Calculated properties

mBEEF gives the (001) surface of SrCa2Ir [Cmcm] (18.4 Å film) a work function of 2.85 eV.
GGA-PBEsol gives a (110) film of HfPtNiIn (about 9 Å thick, with Cd for the outermost In) a work function of 4.29 eV.
HSE06 hybrid DFT predicts that the BaAg2BSe4 (100) surface [I-42m, No. 121] (6.8 Å film) has a work function of 5.41 eV.
GGA-PBEsol predicts that the (110) surface of HfPdNi [I4mm] (9.3 Å film) has a work function of 4.32 eV.
DFT-LDA predicts that the Au3Al2 (10-11) surface [R-3m, No. 166] (10.5 Å film) has a work function of 4.62 eV.
vdW-DF2 gives the LaSc2Ga4 (100) surface [Immm, No. 71] (10.2 Å film) a work function of 4.04 eV.
r2SCAN meta-GGA gives the ZrTi4Co (110) surface [P4/mmm, No. 123] (8.4 Å film) (remark: doubtful) a work function of 4.04 eV.
HSE06 hybrid DFT predicts that the NiAgZn4 (100) surface [C2/m, No. 12] (8.6 Å film) has a work function of 3.54 eV.
HSE06 hybrid DFT gives a (110) thin film of IrCo2Al (about 7 Å thick, with Ga for the outermost Al) (remark: doubtful) a work function of 4.29 eV.
GGA-PBEsol gives the (100) surface of Pd7Au5 [C2/m] (19.2 Å film) a work function of 5.37 eV.
r2SCAN+SOC predicts that the (010) surface of SrLaGa2 [P21/m] (8.7 Å film) has a work function of 2.79 eV.
GGA-PBEsol predicts that a (0001) thin film of RhPd (about 9 Å thick ({0001} on the underlying hexagonal axes), with Au for the outermost Pd) has a work function of 5.25 eV.